Simulation summary

formula  case  functional  remark  thermochemical threshold energy at 0 K [eV]
gas-phase dissociative ionization e⁻ + RhCp(PH3) → Rh(PH3) + Cp⁺ + 2 e⁻  -  ωB97M-V//ωB97X-D3(BJ)  not checked against measurements; a ground state's spin is unsure  11.10
the gas-phase dissociative ionization e⁻ + GeHF2 → GeHF⁺ + F + 2 e⁻  -  r2SCAN-D4//ωB97X-D3(BJ)  not checked against measurements  13.66
OH⁻ formation from gaseous CoF2(OH) by electron-induced ion-pair dissociation, leaving CoF2⁺  -  ωB97M-V//ωB97X-D3(BJ)  not checked against measurements  11.55
the gas-phase ion-pair formation e⁻ + MoCpMe(CO) → MoCp(CO)⁺ + CH3⁻ + e⁻  -  B2GP-PLYP-D3(BJ)//ωB97X-D3(BJ)  not checked against measurements; a ground state's spin is unsure  8.84
gas-phase dissociative electron attachment e⁻ + GeEt3Cl → GeEt3 + Cl⁻  -  B2GP-PLYP-D3(BJ)//ωB97X-D3(BJ)  not checked against measurements  1.00
gas-phase ion-pair formation e⁻ + c-C4H3F5 → C4H3F4⁺ (SMILES F[C]1CC(F)C1(F)F) + F⁻ + e⁻  parent molecule: 1,1,2,2,3-pentafluorocyclobutane  ωB97M-V//ωB97X-D3(BJ)  not checked against measurements  10.25
electron-attachment-induced cleavage of vapor-phase WCl6 into neutral WCl5 and the atomic chlorine anion  -  B2GP-PLYP-D3(BJ)//ωB97X-D3(BJ)  not checked against measurements  -1.20
the gas-phase dissociative ionization e⁻ + AlF3(NHMe2) → AlF3 + HNMe2⁺ + 2 e⁻  -  ωB97M-V//ωB97X-D3(BJ)  not checked against measurements  10.11
gas-phase dissociative electron attachment e⁻ + HCOOMe → CH3OCO⁻ + H  parent molecule: methyl formate  PBE0-D3(BJ)//ωB97X-D3(BJ)  not checked against measurements  2.97
the gas-phase dissociative electron attachment e⁻ + InCl3(NH3) → InCl2(NH3) + Cl⁻  -  ωB97M-V//ωB97X-D3(BJ)  not checked against measurements  0.44
gas-phase EI fragmentation pathway (CF3CO)2O + e⁻ → CF3C(O)OC(O)CF2 + F⁺ + 2e⁻  parent molecule: trifluoroacetic anhydride  PBE0-D3(BJ)//ωB97X-D3(BJ)  -  22.09
the gas-phase dissociative ionization e⁻ + ZrCl2(NH2) → ZrCl2⁺ + NH2 + 2 e⁻  -  r2SCAN-D4//ωB97X-D3(BJ)  not checked against measurements  11.62